Formula; Symmetry; Case; lab value; Method; Result
Ra2ScZrO5F; P4mm; -; -; HSE06; total magnetic moment per atom 0.0 Bohr magnetons per atom
indium titanium nitride (In2Ti4N3); P-3m1; -; -; r2SCAN; formation energy from the elements -1.4 eV atom⁻¹
corundum-type chromium(III) oxide; -; -; band gap = 3.5 eV (eskolaite); HSE06; computed band gap Eg 4.5 eV
GaAsS4; I-4; -; -; r2SCAN+rVV10; cell volume per atom 23 A^3/atom
intermetallic Zr3In; I4/mmm; -; -; r2SCAN; "density 7.16 g cm⁻³; decomposition energy ΔEd (compound minus competing phases) 23 meV atom⁻¹; E_coh per atom 5.14 eV atom⁻¹; density of states at the Fermi energy 0.85 per eV per atom"
zirconium nitride (Zr7N9); P-31m; face: (0 0 1); -; r2SCAN, with faces that a learned potential relaxed and DFT didn't; formation energy of a 5 nm nanoparticle from MLIP-relaxed slabs (no DFT relaxation) -1.549 eV atom⁻¹
ScAlSF4; P4/mmm; -; -; r2SCAN; cell volume per atom 14 A^3/atom
Cd2Sn2Sb3As; C2; -; -; derived from HSE06, and from the study of doping limits (r2SCAN+rVV10, against HSE06's band edges); Fermi energy range ΔEF between the two doping limits 0.80 eV
Ti9C8As2; P-3m1; -; -; r2SCAN; cell volume per atom 12 A^3/atom
K3Na3Be4Zn2P6; C2/m; -; -; r2SCAN; total magnetic moment per atom 0.0 Bohr magnetons per atom
LiUO3Br; Imma; -; -; r2SCAN+D4; "density 5.33 g cm⁻³; decomposition energy ΔEd (compound minus competing phases) 11 meV atom⁻¹"
Ta6B4C5; C2/m; -; -; r2SCAN; formation energy from the elements -0.5 eV atom⁻¹
CsMgAlS3; C2221; no spin; -; r2SCAN+rVV10; formation energy from the elements -1.5 eV atom⁻¹
nickel indium oxide (NiInO3); R3; -; -; r2SCAN; total magnetic moment per atom 0.2 Bohr magnetons per atom
(1 0 0)-oriented RaBa(O2)2 surface; C2/m; -; -; band alignment in G0W0 (on r2SCAN's bands); "ionisation energy of the most stable surface (G₀W₀) 6.05 eV; E_vac − E_CBM (G_0W_0) 1.23 eV"
intermetallic LiScAg2; Fm-3m; -; -; r2SCAN; formation energy from the elements -0.2 eV atom⁻¹